Relaxed structures from a DFT study of SiMe3Cl adsorbed on α-cristobalite SiO2(101) with 4.9 Cl per nm²

They can include metastable forms and reference structures, such as a clean host or a free molecule. Learned potentials proposed many of the starting structures, and made any amorphous part.

A slab (C3Cl9H17O56Si33), relaxed in r2SCAN+rVV10 with the first 40 atoms held:
118
Lattice="12.8567 0 0 -2.0524 12.6918 0 0 0 30" pbc="T T F"
H 7.08 2.814 5
H 3.353 5.987 5
H -0.375 9.16 5
H 8.755 12.333 5
H 1.73 0.184 5.474
H 10.859 3.357 5.474
H 7.132 6.53 5.474
H 3.405 9.703 5.474
O 5.86 1.102 6.332
O 2.133 4.275 6.332
O 11.262 7.448 6.332
O 7.535 10.621 6.332
Si 6.589 2.542 6.355
Si 2.862 5.715 6.355
Si -0.866 8.888 6.355
Si 8.264 12.061 6.355
Si 2.254 0.294 6.843
O 9.267 0.518 6.773
Si 11.383 3.467 6.843
O 5.539 3.691 6.773
Si 7.656 6.64 6.843
O 1.812 6.864 6.773
Si 3.929 9.813 6.843
O 10.941 10.037 6.773
O 0 2.816 6.898
O 9.129 5.989 6.898
O 5.402 9.162 6.898
O 1.675 12.335 6.898
Si 5.232 0.017 7.345
O 2.383 1.84 7.29
Si 1.505 3.19 7.345
O 11.512 5.013 7.29
Si 10.634 6.363 7.345
O 7.785 8.186 7.29
Si 6.907 9.536 7.345
O 4.058 11.358 7.29
O 7.806 2.577 7.414
O 4.078 5.75 7.414
O 0.351 8.923 7.414
O 9.48 12.096 7.414
Si 9.103 1.718 7.84
Si 5.376 4.892 7.845
Si 1.649 8.063 7.845
Si 10.778 11.238 7.841
O 10.407 2.674 7.866
O 6.681 5.846 7.865
O 2.952 9.021 7.865
O -0.775 12.193 7.865
O 5.267 0.637 8.836
O 1.538 3.813 8.838
O 10.661 7 8.829
O 6.94 10.179 8.831
O 8.901 1.105 9.317
O 5.179 4.304 9.334
O 1.462 7.454 9.326
O 10.576 10.632 9.321
Si 4.763 0.391 10.347
Si 10.162 6.733 10.339
O 5.705 8.453 10.32
Si 6.431 9.896 10.336
O 0.303 2.124 10.393
Si 1.038 3.561 10.352
O 9.439 5.29 10.369
O 1.968 11.652 10.407
O 11.041 0.607 10.791
Si 9.567 1.264 10.78
O 3.731 1.561 10.752
O 7.311 3.799 10.812
Si 5.836 4.457 10.804
O -0.002 4.718 10.777
O 3.583 6.964 10.837
Si 2.107 7.619 10.8
O 9.112 7.878 10.776
O -0.148 10.129 10.799
Si -1.621 10.79 10.787
O 5.386 11.04 10.794
O 9.712 2.821 11.178
O 5.981 6.01 11.228
O 2.256 9.18 11.188
O -1.469 12.346 11.194
Si 12.524 0.971 11.319
Si 8.807 4.145 11.309
Si 5.079 7.342 11.309
Si 1.335 10.491 11.325
O 6.016 0.452 11.364
O 2.283 3.619 11.379
O 11.411 6.807 11.353
O 7.671 9.949 11.37
O 8.618 0.499 11.831
Si 3.57 2.759 11.828
Si -0.173 5.936 11.829
O 1.141 6.867 11.844
Si 8.962 9.097 11.827
O 10.275 10.03 11.832
Si 5.24 12.275 11.83
O 4.889 3.682 11.851
Cl 12.45 1.575 13.247
Cl 8.783 4.753 13.236
Cl 5.097 8.089 13.188
Cl 1.261 11.068 13.262
Cl 3.317 1.981 13.673
Cl -0.504 5.246 13.69
Cl 8.715 8.412 13.709
Cl 4.961 11.632 13.721
Cl 2.91 5.547 14.389
H 6.237 5.544 14.557
H 5.769 3.845 14.669
C 5.867 4.773 15.236
H 6.619 4.62 16.014
Si 4.242 5.284 15.972
H 4.764 7.692 16.204
H 3.417 3.027 16.551
C 4.369 6.914 16.859
C 3.529 3.974 17.081
H 3.392 7.24 17.22
H 2.547 4.27 17.457
H 5.037 6.827 17.72
H 4.184 3.806 17.94

A slab (C3Cl9H17O56Si33), relaxed in r2SCAN+rVV10 with the first 40 atoms held:
118
Lattice="12.8567 0 0 -2.0524 12.6918 0 0 0 30" pbc="T T F"
H 7.08 2.814 5
H 3.353 5.987 5
H -0.375 9.16 5
H 8.755 12.333 5
H 1.73 0.184 5.474
H 10.859 3.357 5.474
H 7.132 6.53 5.474
H 3.405 9.703 5.474
O 5.86 1.102 6.332
O 2.133 4.275 6.332
O 11.262 7.448 6.332
O 7.535 10.621 6.332
Si 6.589 2.542 6.355
Si 2.862 5.715 6.355
Si -0.866 8.888 6.355
Si 8.264 12.061 6.355
Si 2.254 0.294 6.843
O 9.267 0.518 6.773
Si 11.383 3.467 6.843
O 5.539 3.691 6.773
Si 7.656 6.64 6.843
O 1.812 6.864 6.773
Si 3.929 9.813 6.843
O 10.941 10.037 6.773
O 0 2.816 6.898
O 9.129 5.989 6.898
O 5.402 9.162 6.898
O 1.675 12.335 6.898
Si 5.232 0.017 7.345
O 2.383 1.84 7.29
Si 1.505 3.19 7.345
O 11.512 5.013 7.29
Si 10.634 6.363 7.345
O 7.785 8.186 7.29
Si 6.907 9.536 7.345
O 4.058 11.358 7.29
O 7.806 2.577 7.414
O 4.078 5.75 7.414
O 0.351 8.923 7.414
O 9.48 12.096 7.414
Si 9.103 1.718 7.843
Si 5.376 4.891 7.842
Si 1.649 8.064 7.845
Si 10.777 11.238 7.841
O 10.407 2.674 7.866
O 6.68 5.846 7.865
O 2.953 9.02 7.865
O -0.775 12.192 7.865
O 5.271 0.646 8.833
O 1.54 3.814 8.838
O 10.659 6.99 8.835
O 6.947 10.178 8.83
O 8.904 1.114 9.324
O 5.171 4.285 9.321
O 1.459 7.467 9.333
O 10.573 10.63 9.319
Si 4.769 0.383 10.342
Si 10.168 6.732 10.349
O 5.717 8.46 10.334
Si 6.444 9.902 10.337
O 0.305 2.121 10.389
Si 1.043 3.555 10.35
O 9.448 5.289 10.401
O 1.983 11.636 10.372
O 11.039 0.612 10.8
Si 9.563 1.267 10.792
O 3.73 1.542 10.765
O 7.313 3.786 10.786
Si 5.839 4.445 10.785
O 0.002 4.712 10.778
O 3.592 6.973 10.824
Si 2.115 7.625 10.803
O 9.124 7.88 10.786
O -0.145 10.13 10.785
Si -1.619 10.79 10.783
O 5.395 11.045 10.782
O 9.708 2.822 11.204
O 5.99 6.002 11.183
O 2.249 9.179 11.221
O -1.468 12.346 11.186
Si 12.525 0.971 11.318
Si 8.794 4.142 11.324
Si 5.092 7.333 11.302
Si 1.335 10.502 11.315
O 6.014 0.442 11.366
O 2.288 3.616 11.377
O 11.429 6.809 11.355
O 7.685 9.958 11.368
O 8.613 0.497 11.838
Si 3.575 2.751 11.829
O 4.889 3.685 11.84
Si -0.158 5.933 11.823
Si 8.97 9.102 11.837
O 10.287 10.03 11.836
Si 5.24 12.266 11.835
O 1.167 6.847 11.85
Cl 12.465 1.575 13.247
Cl 8.703 4.749 13.249
Cl 5.101 7.992 13.21
Cl 1.245 11.153 13.224
Cl 3.316 2.027 13.69
Cl -0.481 5.242 13.694
Cl 8.714 8.425 13.716
Cl 4.959 11.588 13.71
H 3.625 5.661 14.118
H 2.334 8.463 14.296
H 2.22 4.808 14.77
H 0.805 7.753 14.828
C 3.126 5.356 15.04
C 1.772 8.131 15.17
H 3.789 4.668 15.569
H 1.592 9.003 15.802
Si 2.699 6.819 16.104
Cl 4.491 7.679 16.739
H 0.816 5.839 17.348
C 1.773 6.287 17.625
H 2.34 5.549 18.194
H 1.571 7.136 18.281

A slab (C3Cl9H17O56Si33), relaxed in r2SCAN+rVV10 with the first 40 atoms held:
118
Lattice="12.8567 0 0 -2.0524 12.6918 0 0 0 30" pbc="T T F"
H 7.08 2.814 5
H 3.353 5.987 5
H -0.375 9.16 5
H 8.755 12.333 5
H 1.73 0.184 5.474
H 10.859 3.357 5.474
H 7.132 6.53 5.474
H 3.405 9.703 5.474
O 5.86 1.102 6.332
O 2.133 4.275 6.332
O 11.262 7.448 6.332
O 7.535 10.621 6.332
Si 6.589 2.542 6.355
Si 2.862 5.715 6.355
Si -0.866 8.888 6.355
Si 8.264 12.061 6.355
Si 2.254 0.294 6.843
O 9.267 0.518 6.773
Si 11.383 3.467 6.843
O 5.539 3.691 6.773
Si 7.656 6.64 6.843
O 1.812 6.864 6.773
Si 3.929 9.813 6.843
O 10.941 10.037 6.773
O 0 2.816 6.898
O 9.129 5.989 6.898
O 5.402 9.162 6.898
O 1.675 12.335 6.898
Si 5.232 0.017 7.345
O 2.383 1.84 7.29
Si 1.505 3.19 7.345
O 11.512 5.013 7.29
Si 10.634 6.363 7.345
O 7.785 8.186 7.29
Si 6.907 9.536 7.345
O 4.058 11.358 7.29
O 7.806 2.577 7.414
O 4.078 5.75 7.414
O 0.351 8.923 7.414
O 9.48 12.096 7.414
Si 9.103 1.718 7.842
Si 5.376 4.892 7.844
Si 1.648 8.064 7.843
Si 10.778 11.237 7.843
O 10.407 2.674 7.866
O 6.68 5.847 7.865
O 2.952 9.02 7.865
O -0.775 12.193 7.865
O 5.267 0.641 8.835
O 1.539 3.815 8.837
O 10.665 6.997 8.832
O 6.942 10.176 8.83
O 8.903 1.108 9.32
O 5.182 4.295 9.33
O 1.45 7.456 9.323
O 10.579 10.632 9.323
Si 4.771 0.39 10.349
Si 10.171 6.738 10.345
Si 6.442 9.909 10.34
O 0.311 2.125 10.395
Si 1.041 3.563 10.35
O 9.446 5.297 10.382
O 5.712 8.468 10.351
O 1.978 11.65 10.402
O 11.045 0.612 10.791
Si 9.57 1.27 10.783
O 3.735 1.555 10.765
O 7.318 3.799 10.808
Si 5.844 4.458 10.796
O 0.001 4.72 10.777
O 3.589 6.961 10.797
Si 2.114 7.62 10.787
O 9.126 7.887 10.779
O -0.141 10.132 10.797
Si -1.616 10.791 10.789
O 5.398 11.058 10.784
O 9.719 2.828 11.179
O 5.988 6.014 11.207
O 2.262 9.177 11.183
O -1.464 12.348 11.192
Si 12.527 0.972 11.32
Si 8.81 4.149 11.316
Si 5.075 7.338 11.306
Si 1.343 10.492 11.323
O 6.021 0.456 11.368
O 2.29 3.629 11.374
O 11.426 6.81 11.357
O 7.688 9.967 11.364
O 8.621 0.51 11.838
Si 3.575 2.765 11.825
O 4.889 3.696 11.848
Si -0.157 5.939 11.828
O 1.166 6.859 11.844
Si 8.969 9.105 11.833
O 10.287 10.031 11.84
Si 5.247 12.279 11.835
Cl 12.454 1.576 13.248
Cl 8.771 4.752 13.243
Cl 5.018 8 13.213
Cl 1.275 11.077 13.256
Cl 3.305 2.04 13.69
Cl -0.458 5.25 13.697
Cl 8.69 8.418 13.706
Cl 4.971 11.607 13.712
H 2.94 6.144 14.296
H 5.957 5.397 14.358
H 5.549 3.771 14.914
H 2.422 4.598 14.978
C 5.765 4.79 15.244
C 2.786 5.597 15.229
H 6.679 4.768 15.84
H 2.001 6.109 15.789
Si 4.349 5.481 16.229
Cl 4.882 7.418 16.791
H 3.795 3.481 17.552
C 4.071 4.511 17.79
H 4.972 4.486 18.405
H 3.268 4.946 18.387
